DFT results

Q: What does BEEF-vdW give for Zr3S2Se2Te2 in P3m1?
A: The density of states within about 0.2 eV of the Fermi level is 0.254 states/eV per atom.